First-principles data

ordered LiTa0.5Nb0.5O3 (space group R3) (under an applied pressure of 2.5 GPa) was studied in HSE06@PBE, where its computed band gap E_g equals 5.96 eV.

Within PBE+D3(BJ), boehmite (AlHO2) (space group Cmc2_1) is found to have a computed band gap E_g of 5.47 eV.

Ba2O6SnTi (space group P4/mmm) was studied in GGA-PBEsol, where its computed band gap E_g equals 1.87 eV.

Within HSE, ordered Al0.25In0.75N (space group Cm) is found to have a computed band gap E_g of 1.55 eV.

Within GGA-PBEsol, NaInS2 (space group I-42d) is found to have a computed band gap E_g of 1.96 eV. In the lab, NaInS2 (R-3m) shows a band gap of 2.3 eV.

Se5Te (space group C2) was studied in PBE+D3(BJ), where its computed band gap E_g equals 0.32 eV.

TaNb2N3 (space group Cm) (-0.8% biaxial strain in the (001) plane) was studied in r²SCAN, where its computed band gap E_g equals 0.00 eV.

Pb2HfTiO6 (space group Pmm2) was studied in GW (G0W0 from PBE), where its computed band gap E_g equals 3.58 eV.

Within GGA-PBE, CsI6RbTe (space group F-43m) (+3% uniaxial strain parallel to [001]) is found to have a computed band gap E_g of 1.28 eV.

Within WC, Cd2MgS3 (space group I-4m2) (on the lattice of Cd2MgSe3) is found to have a computed band gap E_g of 1.26 eV.

Within PBEsol+D3(BJ), ordered In0.2Ga0.4Al0.4P (space group Cm) is found to have a computed band gap E_g of 1.42 eV.

Within HSE06@PBE, Hf2SnGeO8 (space group Immm) (-2.4% uniaxial strain along [100]) is found to have a computed band gap E_g of 3.97 eV.

Within GGA-PBEsol, Al3AsP2 (space group P3m1) is found to have a computed band gap E_g of 1.43 eV.

MgZnSc4O8 (space group F-43m) was studied in rev-vdW-DF2, where its computed band gap E_g equals 3.52 eV.

Within HSEsol, ZnSnO3 (space group P2/c) (-3% biaxial strain in the (001) plane) is found to have a computed band gap E_g of 0.98 eV. Measurements on ZnSnO3 (phase not stated) find a band gap of 3.5 eV (1e+20 carriers per cm³).

ordered ZnS0.25Se0.25Te0.5 (space group Cm) was studied in GGA-PBE, where its computed band gap E_g equals 0.34 eV.

Al2S3 (space group Cc) (in the unit cell of Al2Se3) was studied in PBE+D3(BJ), where its computed band gap E_g equals 2.52 eV. Experimentally, unstrained Al2S3 (wurtzite) has a band gap of 4.1 eV (298 K).

MgHf2O5 (space group Cmcm) was studied in GGA-PBEsol, where its computed band gap E_g equals 4.84 eV.

Within GGA-PBE, alpha-Ta2C (space group P-3m1) (-2% biaxial strain in the (0001) plane) is found to have a computed band gap E_g of 0.00 eV. In experiments on unstrained Ta2C (P-3m1), the band gap is 0 eV (a metal, no gap).

ordered Mg0.5Zn0.5O (space group C2/m) was studied in PBEsol+D3(BJ), where its computed band gap E_g equals 1.96 eV. In experiments on Mg0.5Zn0.5O (alloy), the band gap is 4.5 eV (film, metastable solid solution).

perovskite-type NbO3Rb (space group Amm2) was studied in GGA-PBEsol, where its computed band gap E_g equals 2.14 eV.

Within optB88-vdW, LiMg (space group Pm-3m) (in the unit cell of MgAg) is found to have a computed band gap E_g of 0.00 eV.

Within PBE+D3(BJ), Ge3SiO8 (space group R-3) (-0.8% uniaxial strain along [1-100]) is found to have a computed band gap E_g of 1.67 eV.

Within HSE, ordered Hf0.5Zr0.5O2 (space group R-3m) is found to have a computed band gap E_g of 5.06 eV.